First-principles data

O_i near the a-HfO2/1L-WS2 interface, 0.1 Å into the monolayer WS2 from interface 1, bonded to 1 S at charge 0, bonded to 1 H + 1 Hf at charge -2; HISS (remark: one site in one model; the defect moves or rebonds away from this site; the same calculation in HSE06 missed its lab check); Et − EV (0/-2, ML WS2): 1.20 eV